Simulation summary

rhombohedral Bi2Se3, N interstitial defect (N(i)) by r²SCAN+rVV10 (remark: this charge state isn't settled) -> closest nitrogen–selenium distance, charge state +3 1.71 angstrom, closest nitrogen–selenium distance, charge state +1 1.79 angstrom